According to r²SCAN+rVV10, Re$_3$HSe$_4$ (space group C2/m, #12) has a shear modulus μ of 29 GPa and a Young's modulus E of 74 GPa. At the HSE level, Na$_4$Li$_2$Co$_2$O$_5$ (space group P4$_2$/mnm, #136) shows a maximum on-site magnetic moment of 2.33 μB, a μ$_{0M}$ of 0.00 T and an energy of the lowest non-ferromagnetic order relative to the ferromagnetic state of -95 meV per magnetic atom. At the r²SCAN+rVV10 level, AgMoPO$_4$F$_2$ (space group P$\bar{1}$, #2) shows a ΔH$_f$ of -2.12 eV atom⁻¹. At the r²SCAN level, the (11-20) surface of CaAlSi4N7 (space group P63mc) shows a surface energy per unit area of 2.21 J/m². According to r²SCAN, ScRh$_2$ (space group Fd$\bar{3}$m, #227) has a mass density of 8.58 g/cm³, a decomposition energy (negative if stable) of 55 meV atom⁻¹, an E$_{coh}$ of 5.70 eV atom⁻¹ and a density of states at the Fermi level of 0.57 per eV per atom. At the r²SCAN level, Zr$_2$AgB$_3$ (space group R$\bar{3}$m, #166) shows a ΔH$_f$ of -0.77 eV atom⁻¹. According to r²SCAN, a dilute Re impurity in CoNb$_2$N$_3$ (space group P$\bar{6}$2m, #189) has a ΔH$_{sol}$(Re on Co site) of 0.09 eV, a Co-site substitutional solution enthalpy of Re at solute saturation of 0.20 eV and a misfit volume of substitutional rhenium on the cobalt sublattice of 2.5 Å³. At the HSE level, sodium nickel phosphate (space group Fdd2, #43) shows a calculated band gap E$_g$ of 4.74 eV. As measured, WTe2 (1T') has a band gap of 0.06 eV (monolayer, film, epitaxial, approximate, spin-orbit gap, STS and ARPES). According to r²SCAN+rVV10, 2H-WTe2 (space group P63/mmc) (no spin) has a calculated band gap E$_g$ of 0.97 eV. At the r²SCAN level, Be3In2O4 (space group P42/nnm) shows an average volume per atom of 12.2 Å3/atom. According to r²SCAN+U, BaLa$_2$MnO$_6$ (space group P2$_1$, #4) has an average volume per atom of 14.5 Å3/atom. At the r²SCAN+rVV10 level, Cu$_3$AlP$_2$ (space group Pna2$_1$, #33) shows a mass density of 5.14 g/cm³, a decomposition energy (negative if stable) of 110 meV atom⁻¹, an E$_{coh}$ of 4.06 eV atom⁻¹ and a density of states at the Fermi level of 0.07 per eV per atom. At the r²SCAN level, K$_2$Ba$_{10}$Ca$_2$Ni$_7$O$_{27}$ (space group C2, #5) shows a net spin moment of 0.08 Bohr magnetons per atom. At the r²SCAN+rVV10 level, molybdenum difluoride dioxide (space group Pmn2$_1$, #31) (treated as non-magnetic) shows a calculated band gap E$_g$ of 3.30 eV. According to r²SCAN, BaLaGe3 (space group I-42d) has a bulk elastic modulus of 50 GPa. At the r²SCAN level, TlGeSe3 (space group R-3c) shows a calculated band gap E$_g$ of 0.00 eV. Measurements on GdCo4B (P6/mmm) find a saturation moment per atom of 0.542 μB. At the r²SCAN level, GdCo$_4$B (space group P6/mmm, #191) shows a net spin moment of 0.42 Bohr magnetons per atom. According to r²SCAN+rVV10, HoMnPS (space group P3m1, #156) has an average volume per atom of 21.6 Å3/atom. At the r²SCAN level, D019 Fe$_3$Ga (space group P6$_3$/mmc, #194) shows a mass density of 8.07 g/cm³, a decomposition energy (negative if stable) of 38 meV atom⁻¹, an E$_{coh}$ of 4.30 eV atom⁻¹ and a density of states at the Fermi level of 0.49 per eV per atom. At the r²SCAN+U level, Li$_2$NiFe$_2$O$_5$ (space group C2/c, #15) shows a bulk elastic modulus of 158 GPa. At the r²SCAN level, NaTaN$_2$ (space group R$\bar{3}$m, #166) shows a bulk elastic modulus of 148 GPa. At the r²SCAN+U level, Li$_5$Mn$_7$O$_{16}$ (space group P2/m, #10) (remark: the magnetic order is undecided) shows a net spin moment of 0.50 Bohr magnetons per atom. According to HSE, BaFeGaO$_4$ (space group Cmc2$_1$, #36) has a calculated minimum vertical gap between the valence and conduction bands of 4.70 eV. According to r²SCAN+rVV10, with faces that a learned potential relaxed and DFT didn't, β-vanadia (space group P2$_1$/m, #11) has an E$_{form}$ of a 5 nm particle from MLFF-relaxed slabs not re-relaxed in DFT of -2.448 eV atom⁻¹.